compound; space group; case; method; remark; result
the second transition state in the aqueous cleavage of the Ge-O bond of GeCl(OH)2-OGeH3 (a cluster model of GeO2) by water; -; "3 further explicit waters, in pure water, associative path; at this point: H transfer"; ωB97M-V/SMD//B3LYP-D4; -; "Ge-O Wiberg bond order (bond to the leaving group) 0.73; intrinsic atomic orbital charge on the central Ge 1.62 e; intrinsic atomic orbital charge on the leaving O -0.92 e"
amorphous Si2N2O with 1.7 NH2, 3.4 OH and 3.4 NH per nm²; -; reaction NH2* + H2O2 → OOH* + NH3 (surface group's replacement), 1.18 nm² cell; transition-state theory on rev-vdW-DF2//r2SCAN+rVV10; "not checked against measurements; its edge-sharing tetrahedra may be unusually reactive; one patch of a glass that a learned potential made"; "log10 of the rate constant of crossing the barrier in s⁻¹ (from the adsorbed state, 300 °C) 4.9; log10 of the rate constant of crossing the barrier in s⁻¹ (from the adsorbed state, 400 °C) 5.8"
SiF4 adsorbed on the bare (0001) facet of Co; -; coverage 1.19 per nm², intact; r2SCAN+rVV10; -; "net Bader charge on the adsorbate -0.08 e; work function change on adsorption -0.15 eV; magnitude of the adsorbate's Hirshfeld spin moment 0.04 μB"
HfCl4 adsorbed on the hydroxylated (010) surface of β-Ga2O3 bearing 5.8 terminal OH/nm² and 5.8 bridging OH/nm²; -; coverage 0.73 per nm², intact; RPA+rSE@PBEsol//r2SCAN+rVV10; not checked against measurements; adsorption energy (negative if bound) -2.51 eV
electron-impact cracking of CF3OCF=CF2 gas to F⁺ + CF3OCFCF + 2e⁻; -; parent molecule: perfluoro(methyl vinyl ether); B2GP-PLYP-D3(BJ)//ωB97X-D3(BJ); this method's mean absolute error is over its lab check's limit; thermochemical threshold energy at 0 K 22.78 eV
corundum (Al2O3); -; C(i), charge +4, atom: Al with 5 O at 1.70 to 2.01 Å and 1 C at 2.18 Å, 2.2 Å from the defect; r2SCAN ΔSCF; "such values missed their lab check, which had only other elements; metastable, as the same atoms form a lower defect"; "core-level Al 2p binding-energy shift (relative to the perfect crystal) 2.27 eV; initial-state part of the Al 2p shift (relative to the perfect crystal) 2.25 eV; final-state (screening) part of the Al 2p shift (relative to the perfect crystal) 0.02 eV"
gaseous Nb(NH2)5⁺; -; doublet, cation of: pentaamidoniobium; ωB97X-D3(BJ); -; "shortest Nb-N distance (center to ligand) 1.942 Å; longest Nb-N distance (center to ligand) 2.352 Å; smallest N-Nb-N angle 79 degrees; largest N-Nb-N angle 176 degrees"
cubic LiRhGa2; Fm-3m; r2SCAN structure; r2SCAN + spin-orbit coupling + Boltzmann transport with a constant mean free path; the same calculation in r2SCAN missed its lab check; ordinary weak-field Hall coefficient at 295 K (negative if electron-like) 0.575 ×10⁻¹⁰ m³/C
hydroxylated m-ZrO2(-111) with 4.5 bridging OH/nm²; -; "HfCl4 adsorbed on a full inhibitor layer of aniline (bound by aniline + OH* → C6H6N* + H2O; 2.3 per nm²), 1.33 nm² cell, gas at 10 Pa"; transition-state theory on r2SCAN+rVV10; "not checked against measurements; with estimated vibrations"; log10 of the equilibrium fractional coverage by the intact molecule, ignoring reactions (250 °C) 0.0
cubic CaF2; -; Sn(Ca); DD-RSH-CAM; a further charge may be stable; "highest stable charge 2 e; lowest stable charge -4 e"
bare Cu(111) versus methylated amorphous SiO2 (a model of SiOCH), with 2.8 Si-CH3 and 1.4 OH per nm²; -; "initial uptake of tricarbonyl(2,3-dimethylbutadiene)ruthenium after the inhibitor acetic acid (100 Pa; a layer with a one-molecule gap in each cell wherever it stays, which leaves SiOCH with none), precursor at 10 Pa"; transition-state theory on optB88-vdW//r2SCAN+rVV10 (no better than guessing on published processes); "r2SCAN+rVV10 missed its lab check on sticking probabilities; first steps on ideal surfaces, not a film's selectivity; one patch of a glass that a learned potential made; the slab may have a lower form; this approach missed its lab check on selectivity; uptake on Cu(111) is rough; uptake on SiOCH may be too low"; log10 of the uptake rate on Cu(111) over that on SiOCH (150 °C) -13.0
reaction HCl* → Cl* + H* on Si-terminated CoSi2(111) precovered with 8.1 Cl per nm²; -; 1.12 nm² cell; optB88-vdW//rev-vdW-DF2; "not checked against measurements; the surface itself rearranges"; reaction energy (each species adsorbed separately) 0.60 eV
amorphous phase of ZrAl; -; melt-quenched; PBEsol; a learned potential made the glass; "density of states at the Fermi level 0.77 states/(eV atom); energy above the Cmcm crystal 0.187 eV/atom"
bridged organosilica glass (SiCOH) with 25% CH2 and 75% O bridges (simulated as Si32C16O48H32); -; one Cl2 molecule, at one cell's bottleneck, in a ring of 8 Si, 1 C and 7 O atoms, centred 1.45 Å from the nearest atom of the undisturbed glass, closest contact Cl to H 2.40 Å, at the transition state; r2SCAN+rVV10; "the glass is a bond-switching model; for the intact gas, which may also react with the glass"; "Bader charge of the molecule 0.00 e; bond length in the molecule 1.974 Å; largest displacement of an atom of the glass 1.13 Å; strain energy of the glass 0.51 eV"
Ge(100) slab with HBr uptake of 0.8 molecules per square nanometre, built from the bare p(2×2) surface with buckled dimers; -; 1.28 nm² cell; r2SCAN+rVV10; this method missed its lab check on level shifts; "highest occupied level of the slab's upper half (relative to vacuum) -5.23 eV; lowest unoccupied level of the slab's upper half (relative to vacuum) -4.75 eV"
the gas-phase reaction Cu(hfac)(vtms) → Cu(vtms) + hfac; -; hfac: hexafluoroacetylacetonato, vtms: vinyltrimethylsilane; a collision-limit estimate on ωB97M(2)//PBE0-D3(BJ); not checked against measurements; "log10 of an upper bound on the high-pressure rate constant in s⁻¹ (200 °C) -35.5; log10 of an upper bound on the high-pressure rate constant in s⁻¹ (300 °C) -25.5; log10 of an upper bound on the high-pressure rate constant in s⁻¹ (400 °C) -18.5"
cubic NiAl; Pm-3m; Ir(Al); r2SCAN; not checked against measurements; "formation energy relative to that of Ir's most stable site (extreme Ni-rich limit, where a native defect costs no energy) 0.66 eV; formation energy relative to that of Ir's most stable site (extreme Al-rich limit, where a native defect costs no energy) 2.71 eV; formation energy relative to that of Ir's most stable site (chemical potentials midway between their two extremes) 1.68 eV"
amorphous indium gallium zinc oxide with an atomic ratio of In:Ga:Zn = 3:1:1; -; "O atom (bonded to 1 In, 1 Ga and 1 Zn; 1.50 Å from the defect) at interstitial H (charge -1; as a hydroxyl; nearest metals Zn at 2.5 Å, Ga at 2.5 Å, Zn at 2.5 Å, In at 2.6 Å and In at 2.8 Å)"; HSE06 on r2SCAN geometries; "such values missed their lab check; a learned potential made the glass; it may ionize in a larger cell; metals trap two of the electrons, and in HSE06 such forms are almost never as stable as charge +1; includes a lasting rearrangement of the glass"; quadrupole coupling C_Q of ¹⁷O 4.25 MHz
cyclo[C(CH2CH3)(O)CCCHCHCH]* → CH3CH2C(O)CCCHCHCH* on Mo(321); -; -; r2SCAN+rVV10//rev-vdW-DF2; the same calculation in rev-vdW-DF2 missed its lab check; activation barrier from the adsorbed reactant 0.45 eV
a-SiO2 with 4.1 OH/nm²; -; "reaction O-H* + (O)2AlEt* → (O)3Al* + C2H6 (later ligand exchange; following O-H* + AlEt3 → O-AlEt2* + C2H6 and then O-H* + O-AlEt2* → (O)2AlEt* + C2H6; the grafted Al is bonded to two O of the surface), 1.45 nm² cell"; transition-state theory on ωB97M-V//r2SCAN+rVV10; "r2SCAN+rVV10 missed its lab check on barriers; may be largely strain; one patch of a glass that a learned potential made"; "log10 of the rate constant of crossing the barrier in s⁻¹ (100 °C) -7.2; log10 of the rate constant of crossing the barrier in s⁻¹ (200 °C) -3.0; log10 of the rate constant of crossing the barrier in s⁻¹ (300 °C) -0.3; log10 of the rate constant of crossing the barrier in s⁻¹ (400 °C) 1.6"
trigonal Pt2Al3; P-3m1; -; optB88-vdW//rev-vdW-DF2; not checked against measurements; "harmonic free energy of formation at 200 °C -1.008 eV/atom; harmonic free energy of formation at 300 °C -1.004 eV/atom; harmonic free energy of formation at 400 °C -1.001 eV/atom"
tetragonal W5Si3; I4/mcm; 0.2 at.% excess W; PBEsol + transition-state theory with r2SCAN vibrations; "the same calculation in r2SCAN missed its lab check on diffusion in compounds; leaves out a mechanism that could be faster; a lower path may exist"; "Arrhenius activation energy at 300 °C of the net-transport (not tracer) diffusivity of Si (along c) 1.67 eV; log10 of the net-transport (not tracer) diffusivity of Si in cm²/s at 100 °C (along c) -26.6; log10 of the net-transport (not tracer) diffusivity of Si in cm²/s at 300 °C (along c) -18.7; log10 of the net-transport (not tracer) diffusivity of Si in cm²/s at 400 °C (along c) -16.6"
gas-phase oxidative addition RhCp(CO) + HCl → RhHCpCl(CO); -; -; collision theory for hard spheres 5 Å across; "not checked against measurements; no saddle was found, and the real rate may be far lower; may be far slower at low pressure"; "log10 of an upper bound on the rate constant in cm³ molecule⁻¹ s⁻¹ (100 °C, high-pressure limit) -9.4; log10 of an upper bound on the rate constant in cm³ molecule⁻¹ s⁻¹ (200 °C, high-pressure limit) -9.3; log10 of an upper bound on the rate constant in cm³ molecule⁻¹ s⁻¹ (300 °C, high-pressure limit) -9.3; log10 of an upper bound on the rate constant in cm³ molecule⁻¹ s⁻¹ (400 °C, high-pressure limit) -9.3"
clean (110) surface of tungsten; -; "C atom (in C4H9S; bonded to 3 H and C) of reacted BuSH (split into C4H9S (on W) and H (on W)), coverage 0.88 per nm²"; PBEsol ΔSCF on r2SCAN+rVV10 geometries; "not checked against measurements; other products may be lower"; core-level C 1s binding-energy shift (relative to C bonded to 3 H and C in gaseous BuSH, after adding the adsorbate-free surface's work function) -1.02 eV
wet-chemical oxidation of the Ge-Ge bond in a Ge(GeH3)3-GeH3 cluster representing germanium by aqueous HO2⁻; -; 3 further explicit waters, etchant at 1 mol/L, multistep oxidation; ωB97M-V/C-PCM//B3LYP-D4; "this method missed its lab check; ωB97M-V's barriers for Ge and SiGe are far above those from measured etch rates"; "Gibbs energy barrier at 25 °C (largest rise from the reactants or any minimum reached first) 101.7 kJ/mol; log10 of the Eyring rate per bond in s⁻¹ (25 °C, 1 mol/L of etchant) -5.0"
H loss from SiHBr3* to give SiBr3* and H* on the Si-terminated (210) facet of TiSi (axis convention b < c < a); -; -; rev-vdW-DF2; it probably has a faster way to split; "Si-H distance in the transition state (breaking bond) 1.78 Å; magnitude of the transition state's imaginary frequency (rigid slab) 40 cm-1; net Bader charge on the adsorbate in the transition state -0.95 e; zero-point correction to the forward barrier -0.04 eV"
gaseous Al(vinyl)3⁻; -; doublet, anion of: trivinylaluminium; ωB97X-D3(BJ); -; "Al-C distance (center to ligand) 1.992 Å; C-Al-C angle 113 degrees"
amorphous indium gallium zinc oxide with an atomic ratio of In:Ga:Zn = 3:2:1; -; O atom (bonded to 1 In, 1 Ga and 1 Zn at 1.86 to 2.13 Å), defect-free, quenched sample 2; LAK on r2SCAN geometries; "such values missed their lab check; a learned potential made the glass"; quadrupole coupling C_Q of ¹⁷O 3.14 MHz
4H-SiC; P63mc; N(i), 4H polytype, charge 0, spin 1/2, about Cs symmetry, nucleus: N with 1 C at 1.37 Å and 2 Si at 1.69 to 1.71 Å, part of the defect, 1.37 Å from the atom with the most spin; r2SCAN on HSE06 geometries; in a test radical the isotropic part was over 25% off the all-electron value; "isotropic ¹⁴N hyperfine coupling a 2.47 MHz; axial ¹⁴N hyperfine coupling b (A∥ = a + 2b) 4.32 MHz"
amorphous indium gallium zinc oxide with an atomic ratio of In:Ga:Zn = 3:1:2; -; "O atom (bonded to 1 In, 2 Ga and 1 Zn; 3.41 Å from the defect) at interstitial H (charge +1; as a hydroxyl; nearest metals Zn at 2.5 Å, Ga at 2.5 Å, In at 2.6 Å, In at 2.8 Å and In at 2.9 Å)"; r2SCAN; "not checked against measurements; a learned potential made the glass; without the cell's charged background, about 0.2 eV higher per unit of positive charge; with the core hole its sign may differ"; "initial-state O 1s binding-energy shift (relative to its element's mean in the defect-free film) 0.54 eV; initial-state O 1s binding-energy shift (relative to the same atom without the defect) 0.13 eV"
Cu3Au-type Pt3Zn; -; r2SCAN structure; r2SCAN + spin-orbit coupling; -; product ρλ of resistivity and mean free path (constant mean free path) 7.39 ×10⁻¹⁶ Ω m²
splitting of chemisorbed WO2Cl into adsorbed WOCl and an oxygen adatom on Si-terminated WSi2(112) with the tetragonal structure; -; -; optB88-vdW//rev-vdW-DF2; "this method puts whole depositions too far uphill; the surface itself rearranges"; reaction energy (each species adsorbed separately) 0.03 eV